First-principles data

* MgZn4Se4Te [R3m], on the lattice of CdZn4Se4Te: r2SCAN meta-GGA hole effective mass m$_h$* harmonically averaged over directions 0.453 mₑ
* MoRh6Ga [P4/mmm], +2.4% uniaxial strain along [100], other dimensions held: HSE06 hybrid DFT electronic density of states near the Fermi level (within about 0.2 eV) 0.414 states/eV per atom, elastic strain energy 11.17 meV per atom, σ (uniaxial, tension positive) 10.40 GPa
* Pb2CuReO6 [Fm-3m]: AM05 electronic density of states near the Fermi level (within about 0.2 eV) 0.530 states/eV per atom, electron spin polarization in an energy window around E$_F$ -31.25 %, maximum local spin moment 0.284 μ_B
* ordered Cs$_{0.5}$K$_{0.5}$InF$_3$ [#146]: DFT (PBEsol) average volume per atom 19.4 Å³ per atom
* AlGaCo [#131], under uniaxial strain of +2% in the [001] direction: MACE-MPA-0 (machine-learned potential) average volume per atom 14.9 Å³ per atom
* Pt$_9$FeMo$_2$ [#123]: r2SCAN meta-GGA c$_{13}$ 208.6 GPa, c$_{33}$ 344.7 GPa, c$_{44}$ 117.6 GPa, maximum local spin moment 3.610 μ_B, Hill-averaged Poisson ratio 0.344, polycrystalline longitudinal elastic wave velocity v$_l$ 4.560 km/s
* FeTiGe [#194]: MACE-MPA-0 (machine-learned potential) c$_{44}$ 35.22 GPa, Hill-averaged Poisson ratio 0.351, polycrystalline longitudinal elastic wave velocity v$_l$ 5.609 km/s, polycrystalline shear wave velocity 2.689 km/s, θ$_D$ from elastic constants 375.8 K
* Pt2MoTeSe5 [Cm]: WC electronic density of states near the Fermi level (within about 0.2 eV) 0.384 states/eV per atom
* ordered Sc$_{0.5}$Ga$_{1.5}$NAs [#8], at p = 3 GPa: HSE06 hybrid DFT theoretical E$_g$^dir 0.700 eV
* C$_5$H$_{13}$O$_3$P [#14]: DFT-LDA electron effective mass m* 0.67 mₑ
* WMo2Se4Te2 [P3m1], +2.4% uniaxial strain along [11-20]: HSE06+D3 electron effective mass m* 0.56 mₑ
* Ni$_2$MnV [#139]: MACE-MPA-0 (machine-learned potential) lowest optical phonon frequency at Γ (imaginary shown as negative) 163.3 cm-1
* CuFe$_4$Ta$_5$ [#123]: HSE06 hybrid DFT (remark: doubtful) average volume per atom 15.0 Å³ per atom
* Zn$_3$Cr$_4$Hf [#123], constrained to the HfCr$_4$Al$_3$ lattice: r2SCAN meta-GGA magnetic moment 1.60 Bohr magnetons per atom
* Sb3Ga3N5As [P3m1]: r2SCAN+D3(BJ) average volume per atom 17.4 Å³ per atom
* ordered W$_{0.5}$Mo$_{0.5}$S$_{0.25}$Se$_{1.75}$ [#156], (0001) in-plane biaxial strain of +1%: GFN1-xTB (tight binding) (remark: doubtful: it relaxed to a cell whose proportions differ from the given one's by over 8%) average volume per atom 19.3 Å³ per atom